DFT results

When ScH2Br (space group Pca2_1) is calculated with r²SCAN, the shear modulus is 17 GPa and the Young's modulus is 42 GPa. When Sn4Te3Se (space group Pm-3m) is calculated with r2SCAN+rVV10, the shear modulus is 31 GPa and the Young's modulus is 77 GPa. We ran r²SCAN on Sr5La2Pd17 (space group P-3m1) and found that its density is 8.86 g/cm³, its energy above competing phases is 24 meV/atom, its cohesive energy is 4.28 eV/atom and its states at Fermi level is 0.35 per eV per atom. We ran HSE on Mg4HfSn4GeF30 (space group P1) and found that its calculated least direct gap is 4.77 eV and its calculated band gap with spin-orbit coupling is 4.72 eV. When the (100) surface of ZnUO4 (space group Imma) is calculated with r²SCAN, the surface energy is 0.64 J/m². We ran RPBE on a L12-ordered CuAu3(111) slab and found that its adsorption energy of COOH by RPBE is 0.22 eV, its adsorption energy of HCOO by RPBE is -0.14 eV and its adsorption energy of COOH less that of HCOO by RPBE is 0.36 eV. When Cs10LiCu4Nb4AsTe20 (space group C2) is calculated with r2SCAN+rVV10, the volume is 38.8 Å³ per atom. When Ni16Ag3Cd3As7 (space group R3m) is calculated with r²SCAN, the density is 9.35 g/cm³, the cohesive energy is 3.83 eV/atom and the states at Fermi level is 0.345 per eV per atom. When Cs2Ba25Ti2O28 (space group P4mm) is calculated with r2SCAN+rVV10, the volume is 23.9 Å³ per atom. We ran r2SCAN+rVV10 on YGaSe2 (space group R-3m) and found that its net moment is 0.00 μB per atom. We ran r2SCAN with independent particles and HSE06's gap on Li8Ca5MgSi4N12 (space group P2/m) (gap: HSE06, wavelength: 589, thickness: 500) and found that its spread of the onset of absorption between polarisations is 0.23 eV, its absorption coefficient at 589 nm is 0.00 per μm, its limiting solar efficiency of a film 500 nm thick is 0.0 %, its electronic permittivity by independent particles is 4.28 and its Abbe number is 27.0. When CaSn2Sb2 (space group R-3m) is calculated with r²SCAN, the net moment is 0.00 μB per atom. When the (111) surface of SrLa2IrO6 (space group P21/c) is calculated with r²SCAN (remark: may be polar), the surface energy is 1.13 J/m². When Al2BiAs (space group I-42d) is calculated with r2SCAN+rVV10, the density is 5.23 g/cm³, the energy above competing phases is 44 meV/atom and the cohesive energy is 3.53 eV/atom. We ran rev-vdW-DF2 on α-LaS2 (space group P21/c) and found that its density is 4.93 g/cm³. Experiment gives LaS2 (cubic) a density of 4.83 g/cm³. We ran r²SCAN on Zr5Al3N (space group P63/mcm) and found that its volume is 18.4 Å³ per atom. When Li7SrCo10Al12 (space group Amm2) is calculated with r²SCAN, the density is 3.87 g/cm³, the energy above competing phases is 58 meV/atom, the cohesive energy is 3.78 eV/atom and the states at Fermi level is 0.35 per eV per atom. We ran r2SCAN+rVV10 on the (10-11) face of WO2F2 (tungsten dioxydifluoride) (space group R3c) (remark: may be polar) and found that its surface energy is 1.54 J/m². When Rb2HgH4 (space group Fddd) is calculated with r2SCANh, the net moment is 0.00 μB per atom. When AgCu2PSe4 (space group I-4) is calculated with HSE06+D3, the volume is 21.1 Å³ per atom. We ran r2SCAN+rVV10 on AcSCl (space group F-43m) and found that its energy of formation is -2.71 eV per atom. When Li on Zn's site in ZnGaON (space group Pmn21) is calculated with the study of a defect (r2SCAN, against HSE06's band edges, with one trapped carrier's self-interaction removed), the dopant's formation energy in mid-gap is 1.75 eV. We ran r²SCAN on a LiTaIr2(331) slab (space group Fm-3m) and found that its work function is 4.19 eV. When Mg2ZrV2O6 (space group Pnma) is calculated with r2SCAN+U, the lead of parallel spins over the best other order is -188 meV per magnetic atom. We ran an estimate of Ce³⁺'s light (r2SCAN+U ΔSCF and a learned potential's force constants, scaled to measurement) on Ca2SnBr6 (space group R-3m) and found that its estimated energy of Ce³⁺'s 5d-4f emission is 3.09 eV. We ran HSE06+D3 on LuYTe3 (space group R3m) and found that its energy of formation is -1.54 eV per atom. We ran the study of a defect (r2SCAN+rVV10, against HSE06's band edges, with one trapped carrier's self-interaction removed) on interstitial H in rock-salt MgSe (space group Fm-3m) and found that its defect's formation energy in mid-gap, under the growth that favours it is 2.04 eV. We ran r²SCAN on antifluorite diberyllium carbide and found that its energy of formation is -0.29 eV per atom. Measurements on Be2C (Fm-3m) find a formation enthalpy of -117.15 kJ/mol, or -0.40473 eV/atom (298.15 K). When Zn3SiAs2S2 (space group P-4m2) is calculated with r²SCAN, the shear modulus is 41 GPa and the Young's modulus is 105 GPa. When Ba2P2S6 (barium hexathiodiphosphate(IV)) (space group P-3m1) is calculated with r2SCAN+rVV10, the energy of formation is -1.36 eV per atom. When a Ti4AgGa7Al4(112) slab (space group Pmmm) is calculated with r²SCAN, the surface energy is 1.48 J/m². We ran r²SCAN on AgCdVO4 (space group Pnma) and found that its bulk modulus is 105 GPa.